Q: What does DFT-r2SCAN give for Ni7Ir (Fm-3m, No. 225)?
A: The mean density of states in a window of roughly ±0.4 eV centred on E_F is 1.189 states/eV per atom, the spin polarization ratio near the Fermi energy is -58.07 % and the maximum local spin moment is 0.888 Bohr magnetons.

Q: What does r2SCAN+rVV10 give for RhIr (R-3m, No. 166)?
A: The mean density of states in a window of roughly ±0.4 eV centred on E_F is 1.105 states/eV per atom.

Task: estimate the vdW-DF3-opt2 result for Ru4TiGe3 (I4/mmm, No. 139).
Answer: mean density of states in a window of roughly ±0.4 eV centred on E_F 0.196 states/eV per atom

Q: What does DFT-HSE06 give for a neutral vacancy on the B sublattice (V_B) (4-fold site) in IrB3 (P63/mmc, No. 194) (32 atoms/cell)?
A: The mean density of states in a window of roughly ±0.4 eV centred on E_F is 0.328 states/eV per atom.

Q: What does DFT-PBEsol give for Mo2NbN3 (P6322, No. 182)?
A: The mean density of states in a window of roughly ±0.4 eV centred on E_F is 0.439 states/eV per atom, the Hill-averaged shear modulus G_H is 219.7 GPa, the E_VRH is 548.7 GPa, the maximum zone-centre vibrational frequency of the computational cell is 623.6 cm⁻¹, the isotropic Poisson ratio (VRH) is 0.249 and the polycrystalline longitudinal elastic wave velocity v_l is 8.545 km/s.

Task: estimate the DFT-r2SCAN result for In substituting for Rh in WRh3 (P63/mmc) (1 in 18) (remark: doubtful: the average over energy may be far from the value at the Fermi level itself, and can even change the other way).
Answer: mean density of states in a window of roughly ±0.4 eV centred on E_F 0.675 states/eV per atom

Q: What does r2SCAN+SOC give for Sn2Mg6Sr (P4/mmm, No. 123) (remark: doubtful)?
A: The mean density of states in a window of roughly ±0.4 eV centred on E_F is 0.327 states/eV per atom.

Q: What does DFT-r2SCAN give for neutral antisite Fe on the Al sublattice (Fe_Al) (8-fold site) in AlFe2Si (Pm-3m, No. 221) (32 atoms/cell)?
A: The mean density of states in a window of roughly ±0.4 eV centred on E_F is 0.682 states/eV per atom, the spin polarization ratio near the Fermi energy is -26.62 %, the net spin magnetic moment per cell is 5.825 Bohr magnetons and the maximum local spin moment is 2.657 Bohr magnetons.